Calculated properties

transition-state theory on r2SCAN+rVV10 (no better than guessing on published processes) run on bare Cu(111) versus methylated amorphous SiO2 (a model of SiOCH), with 2.8 Si-CH3 and 1.4 OH per nm², initial uptake of bis(ethylcyclopentadienyl)ruthenium after the inhibitor bis(dimethylamino)dimethylsilane (100 Pa; a layer with a one-molecule gap in each cell wherever it stays, which leaves SiOCH with none), precursor at 10 Pa (remark: this method missed its lab check on sticking probabilities; first steps on ideal surfaces, not a film's selectivity; one patch of a glass that a learned potential made; the limits are for a further step that takes 1 s or no time; the slab may have a lower form; this approach missed its lab check on selectivity; uptake on Cu(111) may be too high; uptake on SiOCH may be too high) finished: lower bound on the uptake rate on Cu(111) relative to that on SiOCH at 150 °C, as log10 = 16.4, upper bound for the uptake rate on Cu(111) relative to that on SiOCH, as log10, at 150 °C = 22.8